Si₃N₄(0001) (β phase, NH₂: 6.0 nm⁻², NH: 6.0 nm⁻²), surface N atom (bonded to Si, and to Mo of the adsorbate; accepting an H bond from N; level with the adsorbate-free surface's top heavy atom) beside the adsorbed product of the step N-H* + MoCl5 → N-MoCl4* + HCl, adsorbed at an areal density of 0.67/nm² | r²SCAN+rVV10 (remark: the product may have lower forms) | internuclear distance of the nitrogen-silicon bond: 1.75 Å | N–Mo bond length to the adsorbate: 1.72 Å | H···acceptor distance of the hydrogen bond accepted from N: 1.91 Å